{"formula": "rock-salt CaO", "sg": "Fm-3m", "case": "electrons", "xc": "r2SCAN+SOC", "maximum PF/τ at 300 K [×10¹⁰ W/(m K² s)]": 11, "maximum PF/τ at 600 K [×10¹⁰ W/(m K² s)]": 32, "maximum PF/τ at 900 K [×10¹⁰ W/(m K² s)]": 58}